* Co segregant at the Al-terminated Cu(111)/α-Al2O3(0001) coincidence interface, most stable site, solute coverage 1 atom per 0.72 nm², 13:4 coincidence cell, 13.9° rotation, Al2O3 strained -4.2% and -4.2%: r²SCAN (remark: an idealized interface, with no sites tried inside the Al2O3) shortest Co–O interatomic distance involving the solute 2.00 Å, shortest Co–Cu interatomic distance involving the solute 2.28 Å, shortest Co–Al interatomic distance involving the solute 2.63 Å, Q_Bader(Co solute) 0.54 e, Hirshfeld-partitioned magnetic moment of solute Co 1.84 Bohr magnetons, Voronoi atomic volume of segregated Co 11.6 Å^3